Computed values

Task: estimate the B2GP-PLYP-D3(BJ)//ωB97X-D3(BJ) result for the gas-phase dissociative electron attachment e⁻ + Ta(allyl)Cl4 → Ta(allyl)Cl3 + Cl⁻ (remark: not checked against measurements).
Answer: thermodynamic threshold energy at 0 K -0.08 eV

Task: estimate the PBE0-D3(BJ)//ωB97X-D3(BJ) result for the gas-phase EI fragmentation pathway SbF2Cl + e⁻ → SbFCl + F⁺ + 2e⁻ (remark: not checked against measurements).
Answer: thermodynamic threshold energy at 0 K 22.08 eV

Task: estimate the scalar-relativistic LDA result for an isolated pair of neutral Br and Zr atoms (lowest electronic state found, head-on collision, by centre-of-mass energy) (remark: not checked against measurements).
Answer: minimum interatomic separation R_min in a collision at 1000 eV 0.626 angstrom and minimum interatomic separation R_min in a collision at 3000 eV 0.4486 angstrom

Q: What does ωB97X-D3(BJ) give for the activated complex through which RhCl3 and Zn(C2H5)2 exchange ligands in the gas phase to form Rh(C2H5)Cl2 and Zn(C2H5)Cl (via the spin-singlet route)?
A: The length of the forming Zn–Cl bond is 4.44 angstrom and the Mayer bond order of the forming Zn-Cl bond is 0.00.

Task: estimate the ωB97M-V//ωB97X-D3(BJ) result for the gas-phase dissociative ionization e⁻ + TiCpBr2 → TiCpBr⁺ + Br + 2 e⁻ (remark: not checked against measurements).
Answer: thermodynamic threshold energy at 0 K 10.44 eV

Q: What does HSE06 give for Ca_i in β-Si3N4 (minimum-energy geometry along the jump path) (remark: not checked against measurements)?
A: The relaxation volume of the defect with charge +2, electron chemical potential at the VBM is 4.6 Å³ and the relaxation volume ΔV_rel of the +2 charge state, Fermi energy at the conduction band edge is 9.0 Å³.

Task: estimate the ωB97M-V//ωB97X-D3(BJ) result for the gas-phase dissociation BH(OiPr)⁻ → B(OiPr) + H⁻ (remark: not checked against measurements).
Answer: energy of dissociation at 0 K 1.63 eV

Q: What does B2GP-PLYP-D3(BJ)//ωB97X-D3(BJ) give for the gas-phase dissociative electron attachment e⁻ + MoCp2(OMe)2 → MoCp(OMe)2 + Cp⁻ (remark: not checked against measurements)?
A: The thermodynamic threshold energy at 0 K is 0.87 eV.

Q: What does r2SCAN give for O_N in rock-salt ZrN (Fm-3m, No. 225) (remark: not checked against measurements)?
A: The defect relaxation volume is 0.3 Å³, the rate of change of formation energy with (001) in-plane biaxial tensile strain is -8 meV/% and the dE_f/dε (uniaxial stress ∥ [100], tensile ε > 0) is -3 meV/%.

Task: estimate the transition-state theory on r²SCAN+rVV10 result for bis(cyclopentadienyl)ruthenium adsorbed on a full inhibitor layer of ethanol (bound by EtOH → C2H5O* + ½ H2; 6.7 per nm²), less one molecule per cell, on bare TiN(100) (1.78 nm² cell, gas at 10 Pa) (remark: not checked against measurements; its electronic state is in doubt; with estimated vibrations).
Answer: log10 of the equilibrium fractional coverage by the intact molecule at 250 °C, ignoring reactions -5.9

Q: What does HSE06 give for a V_O complex with 2 N replacing 2 neighboring O, near the a-HfO2/a-In2O3 interface (0.6 Å into the a-In2O3 from interface 1) (remark: one site in one model; one charge is only metastable; the glass itself may hold the carrier; this method missed its lab check)?
A: The thermodynamic charge-state transition energy (-1/-2) measured from the valence band top of amorphous In2O3 is 2.77 eV.

Task: estimate the rev-vdW-DF2 result for a (331) slab of cubic PtAl2 (Fm-3m, No. 225) (outer planes as cut: Al/Al/Pt/Al at depths of 0.0/0.7/1.0/1.4 Å) (remark: not checked against measurements; the surface reconstructs far from this termination).
Answer: E_surf (at mid-range chemical potentials) 1.42 J/m², E_surf (Al-poor limit) 1.49 J/m² and E_surf (Al-rich limit) 1.34 J/m²

Q: What does r2SCAN give for ZrO2 in the polar orthorhombic Pca2_1 structure with V replacing 12.5% of the cations and 3.12% of the cation sites left empty for charge compensation (σ = 0, Zr27V4O64 SQS (one configuration), monodomain, direction 1 = longest axis, direction 3 = +P defined from the fluorite structure) (remark: not checked against measurements)?
A: The thin-film piezoelectric coefficient d33,f along c, substrate-clamped is -4.30 pm/V.

Task: estimate the r2SCAN result for a Ga atom (bonded to 4 O; 2.42 Å from the defect) at an O vacancy (charge 0; the missing O was bonded to 3 Ga; nearest metals Ga at 1.6 Å, Ga at 1.7 Å, Ga at 2.4 Å, Ga at 2.8 Å and Zn at 3.1 Å) in a-GaZnO (Ga:Zn = 2:1) (remark: such values missed their lab check; a learned potential made the glass; includes a lasting rearrangement of the glass).
Answer: ⁷¹Ga quadrupolar coupling constant C_Q -17.3 MHz and η_Q 0.61

Task: estimate the LDA + Kubo-Greenwood on PBEsol geometries result for randomly placed Cu atoms on Al sites in RhAl (Pm-3m) (6.1 per 100 lattice sites, or 12% of the Al sites, atoms at rest, averaged over directions) (remark: not checked against measurements; the extrapolation to zero broadening is over 20% unsure).
Answer: electrical resistivity in the T → 0 limit 32.8 micro-ohm cm and concentration-normalised residual resistivity of the defects 5.3 μΩ cm per % of sites

Q: What does r²SCAN+rVV10//rev-vdW-DF2 give for a (10-11) slab of hexagonal VSi2 (P6_222, No. 180) (outer planes as cut: VSi/Si/Si2/Si at depths of 0.0/0.5/1.1/1.7 Å) (remark: not checked against measurements)?
A: The work function φ is 4.36 eV.
Experiment gives VSi2 (P6222) a work function of 3.2 eV (298 K).